Sc6Ag5Bi (Immm) | r2SCAN | permittivity at 633 nm (ε1): 0.97 | permittivity at 633 nm (ε2): 11
Nb2V9Zr (R-3m, no. 166) | r2SCAN | permittivity at 633 nm (ε1): 2.2 | permittivity at 633 nm (ε2): 30